## orthorhombic Li2Rb3I5 [Immm, No. 71]
r²SCAN+D3(BJ)-ATM results
formation enthalpy: -1.77 eV atom⁻¹

## tetragonal Al4CuIr [I422, No. 97]
rSCAN results
remark: doubtful: it includes the strain energy of another functional's geometry
formation enthalpy: -0.44 eV atom⁻¹

## rhombohedral Zn4CdSeTe4 [R3m, No. 160]
PET-OMat-S (machine-learned potential) results
formation enthalpy: -0.49 eV atom⁻¹

## trigonal MoHfS3Te [P3m1, No. 156]
rev-vdW-DF2 results
formation enthalpy: -0.99 eV atom⁻¹

## cubic VGaO4 [F-43m, No. 216]
RPA@r²SCAN results
formation enthalpy: -2.14 eV atom⁻¹

## TlInCl4Br2 [P1]
r²SCAN+D3(BJ) results
formation enthalpy: -1.13 eV atom⁻¹

## orthorhombic NbLi3Se2Te2 [Cmm2, No. 35]
rSCAN results
remark: doubtful: it includes the strain energy of another functional's geometry
formation enthalpy: -1.00 eV atom⁻¹

## orthorhombic InAlCdO4 [Imma, No. 74]
r²SCAN results
formation enthalpy: -2.16 eV atom⁻¹